crystal & symmetry & case & functional & remark & result \\
\hline
CoIrMn$_{2}$Si$_{2}$ & Pmc2$_{1}$ & - & r2SCAN+rVV10 & doubtful: it includes the strain energy of another functional's geometry & formation energy from the elements -0.53 eV/atom \\
HfN$_{6}$Nb$_{3}$Ta$_{2}$ & Cm & - & r2SCAN meta-GGA & - & electronic DOS in a window of about ±0.4 eV centered on the Fermi energy 0.285 states/eV per atom \\
(10-10) Al$_{2}$Zn surface & P-3m1 & thickness t = 9.7 Å & DFT (PBEsol) & - & surface energy per unit area 1.02 J m-2 \\
(100) AlB$_{2}$Fe$_{2}$ MAB phase surface & - & thickness t = 7.2 Å & DFT-LDA & - & electronic DOS in a window of about ±0.2 eV centered on the Fermi energy 0.732 states/eV per atom; spin polarisation in the vicinity of the Fermi level -23.27 %; largest local magnetic moment (spin contribution) 0.852 μ_B \\
(010) Au$_{2}$GeK$_{2}$Se$_{4}$ surface & Fddd & thickness t = 7.0 Å & DFT-LDA & - & VBM depth below vacuum 5.31 eV \\
B2 YRh & Pm-3m & - & DFT (PBEsol) & - & electronic DOS in a window of about ±0.2 eV centered on the Fermi energy 0.527 states/eV per atom \\
AlGa$_{4}$InSe$_{6}$ & - & two-dimensional (2D) nanosheet & DFT (PBE) & doubtful & EA 4.01 eV \\
InAlSb2 & P3m1 & (11-20) surface, 4.5 Å film & HSE06@PBE & - & computed minimum vertical band gap 1.988 eV \\
AlMn$_{8}$Nb$_{2}$Zr & P3m1 & - & SevenNet-0 (machine-learned potential) & - & C$_{44}$ 25.54 GPa; highest Γ-point phonon frequency of the simulation cell 278.3 cm⁻¹; alloy formation enthalpy from the P3m1 parent compounds Zr$_{3}$Mn$_{8}$Al and Nb$_{3}$Mn$_{8}$Al 9.473 meV/atom; Poisson's ratio (Voigt–Reuss–Hill average) 0.424; isotropic aggregate V$_{P}$ 5.321 km/s; transverse elastic wave velocity in the polycrystal 1.934 km/s \\
(100) Cu$_{5}$Ni surface & C2/m & thickness t = 8.2 Å & optB88-vdW & - & computed electronic band gap 0.00 eV \\
TaNbP2 & Imm2 & (010) surface, 10.0 Å film & DFT (PBE) & - & electron work function 4.75 eV \\
(11-20) ordered Mg$_{0.5}$Cd$_{0.5}$Te surface & P3m1 & thickness t = 4.6 Å & DFT (PBEsol) & - & VBM depth below vacuum 5.81 eV \\